Computed values

According to scalar-relativistic r2SCAN, an isolated pair of neutral P and Hg atoms (lowest electronic state found, positive if the Hg end is positive) has a permanent dipole moment (PDM) at R = 0.25 Å of 0.23 D, a permanent dipole moment (PDM) at R = 0.3 Å of 1.05 D, a permanent dipole moment (PDM) at R = 0.35 Å of 2.41 D, a permanent dipole moment (PDM) at R = 0.4 Å of 3.34 D, a permanent dipole moment (PDM) at R = 0.45 Å of 3.93 D and a permanent dipole moment (PDM) at R = 0.5 Å of 4.16 D.
According to LAK on r2SCAN geometries, an O atom (neighbours Zn at 1.93 Å (which has 5 O), In at 2.03 Å (4 O), In at 2.08 Å (5 O); 3.21 Å from the defect) at an O vacancy (charge +1; the missing O was bonded to 1 In and 2 Zn; nearest metals Zn at 1.5 Å, In at 2.0 Å, Zn at 2.6 Å, Zn at 3.3 Å and Zn at 3.4 Å) in a-In–Ga–Zn–O with cation ratio In:Ga:Zn = 2:1:3 (remark: not checked against measurements; a learned potential made the glass; it may ionize in a larger cell; this form is never the stable one in HSE06) has a Fermi contact coupling A_iso of ¹⁷O of -53.0 MHz, a principal ¹⁷O HFCC (smallest in magnitude) of -40.9 MHz, a ¹⁷O hyperfine principal value (intermediate in magnitude) of -41.0 MHz and a largest-magnitude principal value of the ¹⁷O hyperfine tensor of -77.1 MHz.
According to transition-state theory on RPBE-D3(0) on r2SCAN+rVV10 geometries, CH4/graphene (one molecule, free-standing sheet, one C6 ring missing, 6 rim C replaced by O) (remark: not checked against measurements; rough, by a factor of ten or more; no tunnelling) has a log10 of the through-sheet barrier-crossing rate (s⁻¹ per pore, from the gas phase at 1 bar, 25 °C) of -11.3 and a log10 of the through-sheet barrier-crossing rate (s⁻¹ per pore, from the gas phase at 1 bar, 400 °C) of -1.5.
According to RPBE//rev-vdW-DF2, *TiHCl → *TiH + *Cl on the N/Ti-terminated TiN(100) facet has an ETS − EIS, with the adsorbed reactant as initial state of 1.55 eV.
According to r2SCAN+rVV10, Ti(NMe2)4 adsorbed on 4H-SiC(0001), with one H on each top Si atom (molecularly adsorbed at 1.02 per nm²) has a substrate deformation energy E_def,sub of 0.00 eV, an adsorbate deformation energy of 0.03 eV, an interaction energy between the deformed adsorbate and the deformed surface of -0.53 eV and a nonlocal dispersion component of E_ads of -0.49 eV.
At the HSE06 on r2SCAN+rVV10 geometries level, antipolar orthorhombic (Pbca) ZrO2 with Ce on 6.25% of the cation sites, with the dopants filling adjacent cation planes in turn, normal to the polar phase's b axis (stress-free, Zr30Ce2O64 cell) (remark: not checked against measurements) shows an energy of the highest filled state with respect to the polar Pca2_1 phase's, with the anions as the alignment reference of -0.12 eV and a ΔE_CBM vs polar Pca21 phase (anion alignment) of -0.01 eV.
According to LAK on r2SCAN geometries, a Zn atom (bonded to 4 O at 1.91 to 2.06 Å) in a-In–Ga–Zn–O with cation ratio In:Ga:Zn = 10:1:1 (defect-free, melt-quenched sample 3) (remark: such values missed their lab check; a learned potential made the glass; the sign means little, as η is near 1) has a ⁶⁷Zn quadrupolar coupling constant C_Q of -19.1 MHz.
According to harmonic transition-state theory on optB88-vdW//rev-vdW-DF2, decomposition of adsorbed CH2C(O)O to adsorbed CH2 and adsorbed CO2 on the Ru(0001) surface (remark: the same calculation in rev-vdW-DF2 missed its lab check on barriers) has a log10 k_fwd (s⁻¹) at 200 °C of 2.2, a log10 k_fwd (s⁻¹) at 300 °C of 4.3, a log10 k_fwd (s⁻¹) at 400 °C of 5.8 and a base-10 logarithm of the per-site reverse rate constant in s⁻¹ at 300 °C and unit coverages of 5.9.
According to r²SCAN, H trapped at a vacancy of Ir in IrSi (space group Pnma) (H next to 1 Ir and 1 Si) has a H vibrational energy ħω (lowest of three modes, frozen host lattice) of 68 meV, a H LVM energy (middle of 3 modes, fixed host) of 88 meV and a vibrational quantum hν of H in a rigid host (stiffest of three modes) of 247 meV.
According to r2SCAN-D4/SMD//B3LYP-D4, the aqueous-phase reaction between HF and SiH(GeH3)3 forming SiF(GeH3)3 and H2 (1 molar in pure water, molecules treated as undissociated, explicit solvent omitted) (remark: checked against only a few measurements; the continuum hydrates HF too weakly) has a G(products) − G(reactants) at 25 °C of -76.3 kJ mol⁻¹.
According to r2SCAN+rVV10, the etch step (*N)2(*NH)SiF + HF(g) → (*N)2SiF2···*NH2 (HF adding across the Si-N back bond (to *NH); biaxially strained by +4%) on β-Si3N4(0001) with NH2 and NH coverages of 6.0 and 6.0 nm⁻² (1.62 nm² slab model) has a highest occupied orbital energy of the initial slab on the absolute vacuum scale of -4.52 eV, a lowest unoccupied level of the slab relative to the vacuum level before reaction of -0.54 eV and a Δμ⊥ per cell (initial surface → TS, outward positive) of -0.29 e Å.
At the HSE06-D3//r2SCAN+rVV10 level, trisilylamine adsorbed on Si0.5Ge0.5(100)-(2×1), with one Cl on each dimer atom (coverage 0.82 per nm², reacted: split into Si3NH8Cl (with Cl from the surface, unbound) and H (on Ge), 1 Si-H bond opened) (remark: not checked against measurements; one random arrangement of the alloy; other products may be lower) shows an adsorption energy with surface reaction, referenced to the gas-phase molecule (exothermic negative) of -0.89 eV.
According to rev-vdW-DF2 with HSE06 band edges, Nb(Ge) in rhombohedral GeTe (using elemental reference phases for the atomic chemical potentials) (remark: not checked against measurements) has a formation energy with the Fermi level at midgap of 1.10 eV and a q minimizing the formation energy E_f(q) at EF = Eg/2 above the VBM of 1 e.
At the RPBE//rev-vdW-DF2 level, the reaction SiHCl3* → SiCl3* + H* on Si-terminated NiSi2(111) (remark: not checked against measurements) shows a ΔrE for separately adsorbed species of -0.62 eV.
At the r²SCAN level, a Zn atom (bonded to 4 O; to 5 O without the defect; 2.36 Å from the defect) at an O vacancy holding two H (charge 0; as two H on metals; the missing O was bonded to 1 In, 1 Ga and 2 Zn; nearest metals In at 1.9 Å, Zn at 2.4 Å, Zn at 2.4 Å, Ga at 2.7 Å and Zn at 3.4 Å) in a-In–Ga–Zn–O with cation ratio In:Ga:Zn = 1:1:2 (remark: such values missed their lab check; a learned potential made the glass; includes a lasting rearrangement of the glass) shows a ⁶⁷Zn quadrupolar coupling constant C_Q of -22.7 MHz and an electric field gradient asymmetry parameter of 0.18.
At the PBE0-D3(BJ)//ωB97X-D3(BJ) level, gaseous AlH2F (name: fluorodihydridoaluminium) shows a vertical ionization energy of 11.45 eV and an ionization energy (adiabatic) of 10.87 eV.